First-principles data

Within transition-state theory on CCSD(T)//PBE0-D3(BJ), the gas-phase reaction HfCl3(NEt2) → HfHCl3 + EtN=CHMe (remark: not checked against measurements; the saddle lies below the separated products) is found to have a decadic logarithm of k∞ in s⁻¹ at a temperature of 200 °C of -6.8, a decadic logarithm of k∞ in s⁻¹ at a temperature of 300 °C of -3.3 and a decadic logarithm of k∞ in s⁻¹ at a temperature of 400 °C of -0.8.
Within r2SCAN+rVV10 + transition-state theory with a kT/h prefactor, a Si dangling bond (backed by two Si and one O) near the interface of SiO2 on Si(001) under 1.5% biaxial tension (0.7 Å into the Si from interface 2, total charge 0, reaction: Si• + H2 → Si-H + H) (remark: one path at one site in one model; the released atom ends up bonded, not free; the same calculation in HSE06 missed its lab check) is found to have a log10(kf/s⁻¹) with zero-point energy correction at 125 °C of 8.6, a log10(kf/s⁻¹) with zero-point energy correction at 400 °C of 10.6, a log10 of the ZPE-corrected reverse rate constant in s⁻¹ at 125 °C of 7.8 and a log10 of the ZPE-corrected reverse rate constant in s⁻¹ at 400 °C of 10.1.
Within PBE0-D3(BJ)//ωB97X-D3(BJ), gaseous NiF3 (name: nickel trifluoride) (remark: not checked against measurements) is found to have an electron affinity at the fixed neutral geometry of 4.17 eV, an EA (adiabatic) of 4.57 eV and a vertical detachment energy of the anion of 5.09 eV.
An O atom (bonded to 1 In and 3 Zn; 3.36 Å from the defect) at an O vacancy (charge +2; the missing O was bonded to 4 Zn; nearest metals Zn at 2.4 Å, Zn at 2.5 Å, Zn at 2.6 Å, Zn at 2.6 Å and Zn at 3.3 Å) in non-crystalline In-Zn oxide of metal composition In:Zn = 1:3 was studied in HSE06 on r2SCAN geometries (remark: such values missed their lab check; a learned potential made the glass; includes a lasting rearrangement of the glass), where its electric quadrupole coupling constant C_Q of the O-17 nucleus equals 1.72 MHz.
Within r2SCAN+rVV10, amorphous HfO2 with 6.7 OH per nm², after adsorbing 5.0 HF per nm² (1.20 nm² cell) (remark: a rebuilt layer, which a real surface needn't reach; from a provisional projection; one patch of a glass that a learned potential made) is found to have an initial-state average ICOHP of the back bonds to Hf left unbroken, for surface O that gains 1 added H neighbors of -4.75 eV and a bond-averaged ICOHP for intact back bonds from surface O with 1 added H to neighboring Hf, after modification of -3.65 eV.
Within BEEF-vdW on rev-vdW-DF2 geometries, an ordered monolayer of the carboxylic acid C5H10O2 (R-COOH → RCOO* + ½ H2, R = butyl) on bare Ru(0001) (4.54 molecules per nm², 2 per cell) (remark: not checked against measurements) is found to have a SAM formation energy per molecule vs the unfunctionalized surface and gas-phase precursor (negative if exothermic) of -1.25 eV and a work function of the unfunctionalized surface of 5.23 eV.
Within r2SCAN+rVV10, the reaction HfCl4 → HfCl3* + Cl* at a full inhibitor layer of methanethiol (bound by MeSH → CH3S* + ½ H2; 8.1 per nm²) on W(110) (clean surface) (lateral cell area: 1.48 nm²) (remark: other bonds change too; the inhibitors move aside, over an unknown barrier) is found to have a transition-state Hf–Cl distance (reacting atoms) of 3.91 Å and a transition-state Cl–W distance (reacting atoms) of 3.08 Å.
Within HSE06 on r2SCAN geometries, a Zn atom (neighbours O at 1.92, 1.94 and 2.04 Å; nearest metal Ga at 2.62 Å; 4.61 Å from the defect) at an O vacancy holding one H (charge 0; as H on metal; the missing O was bonded to 3 In and 1 Ga; nearest metals In at 1.8 Å, In at 2.4 Å, Ga at 2.5 Å, In at 3.5 Å and In at 3.6 Å) in amorphous In-Ga-Zn-O (In:Ga:Zn = 2:1:1) (remark: not checked against measurements; a learned potential made the glass; the isotropic part lacks core polarization; this form is never the stable one in HSE06) is found to have a contact hyperfine coupling to the Zn-67 nucleus of 275 MHz, a smallest-magnitude principal component of the zinc-67 hyperfine interaction of 260 MHz, a ⁶⁷Zn hyperfine coupling Ayy (intermediate-magnitude principal value) of 264 MHz and a principal value of A(⁶⁷Zn) with the largest magnitude of 302 MHz.